DFT results

According to GGA-PBEsol, wurtzite Al0.75Sc0.25N with Hf on 6.25% of the cation sites and compensating vacancies on 2.08% of the cation sites ((0001) film at +2% biaxial strain, one quasi-random Al32Sc12Hf3N48 cell) (remark: not checked against measurements) has a lattice parameter a of 3.348 Å and a unit-cell dimension along the c axis of 4.755 Å. According to B2GP-PLYP-D3(BJ)//ωB97X-D3(BJ), gaseous InCl2(OSiH3) (name: dichloro(siloxo)indium) (remark: not checked against measurements) has an IP_vert of 11.27 eV, a VEA of 1.10 eV, an adiabatic electron affinity of 2.37 eV and an anion VDE of 3.50 eV. At the ωB97M-V//ωB97X-D3(BJ) level, the gas-phase dissociative electron attachment e⁻ + RuCl2(OH) → RuCl(OH) + Cl⁻ (remark: not checked against measurements; a ground state's spin is unsure) shows a thermochemical reaction threshold ΔE(0 K) of -1.00 eV. At the HISS level, the Rh_{Al} defect in alpha-aluminum(III) oxide (overall spin moment 0 μB when the defect charge is 0, 1 μB when it is -1) (remark: such values missed their lab check) shows a relaxation energy in charge state 0, from the equilibrium geometry of charge state -1 of 1.65 eV, a Huang–Rhys S of the final charge state 0 after a vertical transition at the geometry of charge state -1 of 22, a ħΩ (charge 0, 0/-1 configuration coordinate) of 70 meV, a relaxation energy in charge state -1, from the equilibrium geometry of charge state 0 of 1.71 eV, a Huang–Rhys S of the final charge state -1 after a vertical transition at the geometry of charge state 0 of 24 and a ħΩ (charge -1, 0/-1 configuration coordinate) of 65 meV. According to r²SCAN molecular dynamics, the recoil ejection of OH from the surface of rearranged form of amorphous InGaZnO4 with OH (kick along the outward normal to the group OH as a whole, which has 1 O-Ga bond to the surface and whose O lies 1.33 Å below the highest atom, 1.16 nm² cell at 0 K, one trajectory after a recoil of 5.413 eV) (remark: a learned potential made the glass) has a net potential-energy increase ΔE_p after 7.06 fs of 0.89 eV, a net potential-energy increase ΔE_p after 15.08 fs of 2.15 eV, a net potential-energy increase ΔE_p after 24.05 fs of 3.13 eV, a net potential-energy increase ΔE_p after 36.05 fs of 3.87 eV, a net potential-energy increase ΔE_p after 51.05 fs of 4.25 eV and a net potential-energy increase ΔE_p after 69.05 fs of 4.55 eV. At the r2SCAN meta-GGA level, the Co_{Nb} defect in hexagonal NbN (niobium(III) nitride) in P-6m2 (element-rich limits at μ_i = μ_i(pure element) or where a vacancy formation energy reaches zero, other compounds neglected) (remark: not checked against measurements) shows an E_sol(Co), Nb-rich, μ_Co = E_bulk(Co) of 3.56 eV and an E_sol(Co), N-rich, μ_Co = E_bulk(Co) of 0.90 eV. At the HSE06-D3//r²SCAN+rVV10 level, atomic S adsorbed on fluorinated monoclinic HfO2(-111), with 18.3 F per nm² (areal density of adsorbates: 0.76 nm⁻²) (remark: not checked against measurements; the surface is metastable, as it has a lower form; a bond of the surface opens) shows an E_ads (negative for stable adsorption) of -1.33 eV. At the transition-state theory on r²SCAN+rVV10 level, tetrakis(dimethylamido)hafnium adsorbed on a full inhibitor layer of 1,3-dimethylimidazol-2-ylidene (bound by IMe → C5H7N2* + ½ H2; 3.4 per nm²), less one molecule per cell, on bare W(110) (1.48 nm² cell, gas at 10 Pa) (remark: not checked against measurements; with estimated vibrations) shows a lg θ_eq for molecular adsorption at 250 °C, with no reactions considered of -6.1.